r2SCAN+U predicts that BaMnFeF7 in P21/c has a rigidity modulus of 21.1 GPa, a modulus of elasticity in tension of 56.4 GPa, a Poisson ratio (ν) of 0.34, a density of 4.58 g/cm³, a bulk modulus of 56.6 GPa and a universal anisotropy index A^U of 1.4. r2SCAN+rVV10 predicts that In2SnSe in I-42d has a rigidity modulus of 16.9 GPa, a modulus of elasticity in tension of 44.8 GPa, a Poisson ratio (ν) of 0.33, a density of 5.45 g/cm³, a bulk modulus of 42.7 GPa and a universal anisotropy index A^U of 1.0. DFT-r2SCAN gives the Zr-Ni-Ga compound ZrNiGa₂ in I4mm a rigidity modulus of 79.6 GPa, a modulus of elasticity in tension of 201 GPa, a Poisson ratio (ν) of 0.27, a density of 7.87 g/cm³, a bulk modulus of 143 GPa and a universal anisotropy index A^U of 0.19. DFT-r2SCAN predicts that the potassium zinc tin germanide K₄Zn₂SnGe in Amm2 has a rigidity modulus of 8.8 GPa, a modulus of elasticity in tension of 22.6 GPa, a Poisson ratio (ν) of 0.28, a density of 2.98 g/cm³, a bulk modulus of 17.0 GPa and a universal anisotropy index A^U of 2.2. DFT-r2SCAN gives the Ti-Rh-In compound TiRhIn₅ in P4/mmm a rigidity modulus of 35.6 GPa, a modulus of elasticity in tension of 94.1 GPa, a Poisson ratio (ν) of 0.32, a density of 8.20 g/cm³, a bulk modulus of 87.5 GPa and a universal anisotropy index A^U of 0.17. DFT-r2SCAN gives the Zr-Cu-Zn-Sn compound ZrCuZnSn in Pmmm a rigidity modulus of 64.5 GPa, a modulus of elasticity in tension of 162 GPa, a Poisson ratio (ν) of 0.26, a density of 8.02 g/cm³, a bulk modulus of 112 GPa and a universal anisotropy index A^U of 0.18. DFT-r2SCAN predicts that ZnO in P63mc has a rigidity modulus of 41.6 GPa, a modulus of elasticity in tension of 114 GPa, a Poisson ratio (ν) of 0.37, a density of 5.73 g/cm³, a bulk modulus of 150 GPa and a universal anisotropy index A^U of 0.20. Experiment gives ZnO (hexagonal, P63mc) a Young's modulus of 122 GPa (polycrystal, 293 K) and a Poisson's ratio of 0.358 (293 K, polycrystal average from single-crystal data). Experiment gives ZnO (zincite, P63mc) a shear modulus of 46.8 GPa (298 K, isotropic average), a density of 5.606 g/cm³ and a bulk modulus of 139.4 GPa (polycrystal, 298 K, adiabatic, 99% dense, ultrasonic interferometry). DFT-r2SCAN gives umangite (Cu₃Se₂) a rigidity modulus of 24.8 GPa, a modulus of elasticity in tension of 67.6 GPa, a Poisson ratio (ν) of 0.36, a density of 6.68 g/cm³, a bulk modulus of 82.2 GPa and a universal anisotropy index A^U of 0.23. Experimentally, it has a density of 6.604 g/cm³ (umangite, X-ray density). DFT-r2SCAN predicts that Sc5RhIn4 in P4/mmm has a rigidity modulus of 41.4 GPa, a modulus of elasticity in tension of 106 GPa, a Poisson ratio (ν) of 0.28, a density of 6.17 g/cm³, a bulk modulus of 80.2 GPa and a universal anisotropy index A^U of 0.67. DFT-r2SCAN predicts that Sc4MgPtCu2 in R-3m has a rigidity modulus of 35.7 GPa, a modulus of elasticity in tension of 94.3 GPa, a Poisson ratio (ν) of 0.32, a density of 5.90 g/cm³, a bulk modulus of 87.7 GPa and a universal anisotropy index A^U of 0.29. DFT-r2SCAN gives the barium silver phosphide BaAg₆P₂ in P4/mmm a rigidity modulus of 22.5 GPa, a modulus of elasticity in tension of 60.1 GPa, a Poisson ratio (ν) of 0.33, a density of 7.72 g/cm³, a bulk modulus of 59.5 GPa and a universal anisotropy index A^U of 1.4. r2SCAN+rVV10 predicts that C6H4N3Cl in P-1 has a rigidity modulus of 9.1 GPa, a modulus of elasticity in tension of 22.9 GPa, a Poisson ratio (ν) of 0.26, a density of 1.78 g/cm³, a bulk modulus of 14.7 GPa and a universal anisotropy index A^U of 3.0. DFT-r2SCAN predicts that the V-Rh-Ga compound V₅RhGa₂ in P4̄m2 has a rigidity modulus of 102 GPa, a modulus of elasticity in tension of 262 GPa, a Poisson ratio (ν) of 0.28, a density of 7.74 g/cm³, a bulk modulus of 199 GPa and a universal anisotropy index A^U of 0.20. DFT-r2SCAN gives Gd₂(C₂O₄)(HPO₃)₂·4H₂O in P1̄ a rigidity modulus of 22.8 GPa, a modulus of elasticity in tension of 58.4 GPa, a Poisson ratio (ν) of 0.28, a density of 3.30 g/cm³, a bulk modulus of 37.6 GPa and a universal anisotropy index A^U of 2.3. DFT-r2SCAN predicts that the Ba-Ag-Zn-Al compound Ba₂AgZn₄Al₃ in P4̄m2 has a rigidity modulus of 24.9 GPa, a modulus of elasticity in tension of 64.3 GPa, a Poisson ratio (ν) of 0.29, a density of 5.29 g/cm³, a bulk modulus of 51.7 GPa and a universal anisotropy index A^U of 0.63. DFT-r2SCAN predicts that the calcium palladium oxide CaPd₃O₆ in Cmmm has a rigidity modulus of 68.7 GPa, a modulus of elasticity in tension of 184 GPa, a Poisson ratio (ν) of 0.34, a density of 6.50 g/cm³, a bulk modulus of 184 GPa and a universal anisotropy index A^U of 0.85.